First-principles data

## near-interface V_Ga-H defect in a pseudomorphic Al₀.₂₅Ga₀.₇₅N/GaN(0001) heterostructure, 4.2 Å into the Al0.25Ga0.75N from interface 1, the Ga face, (0001), of GaN against Al0.25Ga0.75N
hybrid DFT (HSE06) results
remark: one site in one model; the defect moves or rebonds away from this site
total spin moment in charge state +3: 1 μB
shortest bond length of the H atom, to N, charge state +3: 1.026 Å
IAO atomic charge of H for the defect in charge state +3: 0.29 e
highest Hirshfeld atomic spin density, on N, q = +3: 0.51 μB

## NbP in I41md, free-standing 0.66 nm thick (112) film, 6 atomic layers, unlike faces with the top one Nb-terminated, with 3.4 H atoms/nm² adsorbed in an ordered layer on the top face, 300 K, current along [11-1]
PBEsol on rescaled r²SCAN geometries results
remark: not checked against measurements; for the clean film: functionals differ widely on its moments
ballistic conductance normalized to the clean-film value in the same crystallographic direction: 0.605